Calculated properties

orthorhombic AgCa₅ (space group Pnma) by r2SCAN -> volume 38 Å³ per atom
La2TaO4Cl3 (space group Pmmn) by r²SCAN shifted to the HSE06 gap -> refractive index at long wavelengths 1.97, electronic permittivity 3.87, refractive index at 589 nm 2.01, birefringence at long wavelengths 0.053, birefringence at 589 nm 0.057, Abbe number 37
orthorhombic Pt₂Ir₃Co₂ (space group Cmmm) by r2SCAN -> volume 14 Å³ per atom
monoclinic Fe₂SrI₈ (space group C2/m) by r²SCAN+U+rVV10 -> energy above hull 89 meV/atom, density 4.29 g/cm³, formation energy with spin-orbit coupling -0.666 eV/atom
orthorhombic AuSrO₂ (space group Pmma) by r2SCAN -> mean Bader charge (Sr) 1.60 e, mean Bader charge (Au) 0.65 e, mean Bader charge (O) -1.13 e
orthorhombic PaBaNaO₄ (space group Imma) by r2SCAN -> distance to the next valence band 0.00 eV
orthorhombic ZnAuSr (space group Pnma) by r2SCAN -> bulk modulus 45 GPa
orthorhombic PdCaGe₂ (space group Immm) by r2SCAN -> unscreened plasma energy of free electrons 3.44 eV, least unscreened plasma energy over polarisations 2.13 eV, lowest plasmon 14.50 eV, plasmonic quality −ε1/ε2 at 633 nm 0.23, sunlight absorbed by an opaque piece 43 %, daylight through a 10 nm film 31 %